## IGZO (space group No. 10), magnesium-zinc pair (MgZn–ZnGa), Ga and Zn ordered in rows, charge -1, atom: O with 1 Ga at 1.85 Å, 1 Mg at 1.94 Å and 2 Zn at 1.95 to 2.34 Å, 1.9 Å from the defect
r²SCAN ΔSCF results
remark: such values missed their lab check
O 1s BE shift referenced to the same crystallographic site in the pristine host: -0.97 eV
O 1s binding energy minus its site-averaged value in the defect-free lattice: -0.89 eV
initial-state term of ΔE$_B$(O 1s) (defective minus perfect crystal, same site): -1.13 eV
final-state relaxation contribution to the O 1s BE shift from the perfect-lattice value at the same site: 0.16 eV